At the r2SCAN level, LiNi2O6Sb (R3, no. 146) (remark: the magnetic order is undecided) shows a largest atomic moment of 1.53 μB and a lead of parallel spins over the best other order of 0.0 meV per magnetic atom.